DFT results

When Pt on Al's site in α-Al2O3 (space group R-3c) (in its lowest form at each charge) is calculated with DFT-HSE06 (remark: the supercell may bias an open shell's anisotropy; not checked against measurements), the thermodynamic transition level ε(+1/0) relative to the valence band maximum at a hydrostatic volumetric strain of -1.5% is 4.165 eV, the thermodynamic transition level ε(+1/0) relative to the valence band maximum at a hydrostatic volumetric strain of +1.5% is 4.047 eV, the (+1/0) charge transition level above the VBM at -2% biaxial strain in the (001) plane is 4.169 eV, the (+1/0) charge transition level above the VBM at +2% biaxial strain in the (001) plane is 3.823 eV, the Fermi level above E<sub>V</sub> at which the stable charge state changes between +1 and 0, for the lowest-energy defect orientation at -1% strain under uniaxial stress along [100] is 4.083 eV and the Fermi level above E<sub>V</sub> at which the stable charge state changes between +1 and 0, for the lowest-energy defect orientation at +1% strain under uniaxial stress along [100] is 4.022 eV.
When a titanium substitutional on gallium paired with a lithium substitutional on gallium in β-Ga<sub>2</sub>O<sub>3</sub> (ground-state configuration in each charge state) is calculated with DFT-HSE06 (remark: the supercell may bias an open shell's anisotropy; its two charges lie on unlike sites or axes; not checked against measurements), the thermodynamic transition level ε(0/-1) relative to the valence band maximum at a hydrostatic volumetric strain of -1.5% is 1.198 eV, the thermodynamic transition level ε(0/-1) relative to the valence band maximum at a hydrostatic volumetric strain of +1.5% is 1.166 eV, the (0/-1) charge transition level above the VBM at -2% biaxial strain in the (001) plane is 1.168 eV, the (0/-1) charge transition level above the VBM at +2% biaxial strain in the (001) plane is 1.105 eV, the defect level E(0/-1) − E<sub>v</sub>, uniaxially stressed along [100] to -1% strain is 1.154 eV and the defect level E(0/-1) − E<sub>v</sub>, uniaxially stressed along [100] to +1% strain is 1.209 eV.